{"compound": "PtPd3Y2Ge4", "space_group": "No. 21", "system": "In incorporated on the Pd sublattice (5-fold site), site fraction 1/9", "method": "vdW-DF3-opt1", "average DOS within approximately ±0.4 eV of the Fermi level [states/eV per atom]": 0.498}